Calculated properties

(10-10) Ta5Mo surface (P-3m1, No. 164), 15.9 Å slab by r2SCAN -> electron work function 3.79 eV
(110) TiPdZn2 surface (F-43m, No. 216), 4.3 Å slab by PBEsol -> electron work function 4.50 eV
(100) Sc4Ru3Fe surface (I4/mmm, No. 139), 4.5 Å slab by HSE06 -> electron work function 3.61 eV
(110) Sr4RhAg2 surface (C2/m, No. 12), 4.4 Å slab by r2SCAN+rVV10 -> electron work function 2.40 eV
(100) BaIr2BAs surface (I4mm, No. 107), 6.0 Å slab by r2SCAN -> electron work function 4.03 eV
(100) Nb2MoGa2 surface (P4/mbm, No. 127), 10.1 Å slab by HISS -> electron work function 4.35 eV
(001) Fe3Co4 surface (I4/mmm, No. 139), 9.8 Å slab by r2SCAN -> electron work function 4.05 eV
(101) Nb4SiBi2 surface (I4/mcm, No. 140), 11.1 Å slab by HSE06 -> electron work function 3.93 eV
(001) YZr4N4 surface (I4/m, No. 87), 9.1 Å slab by PBEsol -> electron work function 2.57 eV
(010) Zr2CoNi surface (P21/m, No. 11), 8.0 Å slab by HSE12 -> electron work function 3.95 eV
(10-10) Y2FeCo3 surface (P63/mmc, No. 194), 4.4 Å slab by PBEsol -> electron work function 2.91 eV
(001) YbNi4P2 surface (P42/mnm, No. 136), 7.1 Å slab by PBEsol -> electron work function 4.28 eV
(010) Ni5Si surface (Cmmm, No. 65), 15.3 Å slab by HSE06 (remark: doubtful) -> electron work function 4.66 eV
(100) MnAl3 surface (P42/mnm, No. 136), 6.2 Å slab by r2SCAN -> electron work function 4.04 eV
HfSn2S2Se4, N substituting for S (N_S) in a sheet, substituted fraction x = 1/6 by PBEsol -> electron work function 6.00 eV
(10-10) KNa2 surface (P63/mmc, No. 194), 19.0 Å slab by PBEsol -> electron work function 2.46 eV
(10-10) Zr2CoGa3 surface (P63/mmc, No. 194), 4.5 Å slab by HSE06 -> electron work function 3.75 eV
(001) Pd4Al surface (P213, No. 198), 9.9 Å slab by r2SCAN -> electron work function 4.60 eV
(10-10) Ca2LaGa6 surface (P6/mmm, No. 191), 12.7 Å slab by WC -> electron work function 3.85 eV
Y3MnAl3Ge2 (P-62m), (10-10) surface, 6.0 Å film by HISS (remark: not the ground state) -> electron work function 3.03 eV
(110) Hf5Zn3 surface (P4/mmm, No. 123), 4.5 Å slab by HSE06 -> electron work function 4.19 eV
HfAg, (001) film, about 13 Å thick, with Ta for the outermost Hf by v2-sregTM -> electron work function 4.69 eV
(001) LaIrIn4 surface (Pmma, No. 51), 14.9 Å slab by PBEsol -> electron work function 3.40 eV
(110) NbWMo2 surface (F-43m, No. 216), 9.0 Å slab by r2SCAN -> electron work function 4.59 eV